First-principles data

With r²SCAN+rVV10, we obtain for Ge(100)-(2×1):Cl (one Cl per dimer atom) with 12.5 O per nm² adsorbed (A = 1.28 nm² per surface cell) (remark: a rebuilt layer, which a real surface needn't reach) a mean QTAIM charge of added oxygen bonded to 2 neighbouring Ge, with at least one such neighbour more than 0.6 Å above it of -1.25 e and an average d(O–Ge) (added O bound to 2 Ge, one or more of which sit over 0.6 Å above it) of 1.761 Å.
With HSE06 on r²SCAN geometries, we obtain for a hydroxyl's O at interstitial H (charge +1) in InGaZnO4 with an amorphous structure (remark: such values missed their lab check; a learned potential made the glass; some sites aren't minima in HSE06; some sites include a lasting rearrangement of the glass) a mean magnitude of the nuclear quadrupole coupling constant C_Q of ¹⁷O over the 4 sites bonded to 2 In of 6.78 MHz, an absolute value of C_Q(¹⁷O), averaged over the 7 sites with 2 In + 1 Ga coordination of 5.35 MHz and an absolute value of C_Q(¹⁷O), averaged over the 9 sites with 1 In + 1 Ga coordination of 6.02 MHz.